## CuNb2MoCo8 (P-4m2)
rev-vdW-DF2 results
N(E) within ~0.4 eV of E_F: 1.532 states/eV per atom
spin polarization around the Fermi energy: -23.17 %
largest local spin magnetic moment μ_spin: 0.752 μB

## Sb (Im-3m)
DFT (PBEsol) results
N(E) within ~0.4 eV of E_F: 0.606 states/eV per atom
energy relative to the I41/amd phase: 73.88 meV/atom

## ZrTi7Si8 (Pmmm)
DFT (r2SCAN) results
N(E) within ~0.4 eV of E_F: 0.503 states/eV per atom

## NbMn2Al (Fm-3m, #225), spins ferromagnetic
DFT (PBE) results
N(E) within ~0.4 eV of E_F: 0.745 states/eV per atom
spin polarization around the Fermi energy: -78.95 %
largest local spin magnetic moment μ_spin: 1.179 μB

## Hf3C2N (C2/m), +2.25% biaxial strain in the (010) plane
DFT (r2SCAN) results
N(E) within ~0.4 eV of E_F: 0.183 states/eV per atom
average in-plane stress (tensile positive): 12.66 GPa

## BaPtP (P2_13, #198), -1.5% uniaxial strain along [111]
DFT (PBEsol) results
N(E) within ~0.4 eV of E_F: 0.403 states/eV per atom
E_strain: 1.810 meV/atom
uniaxial tensile stress (negative in compression): -1.577 GPa

## TiMo2ReS8 (P3m1, #156)
DFT-LDA results
remark: doubtful
N(E) within ~0.4 eV of E_F: 0.317 states/eV per atom

## Zr2GaSi3 (C2/m, #12)
DFT (PBE) results
N(E) within ~0.4 eV of E_F: 0.293 states/eV per atom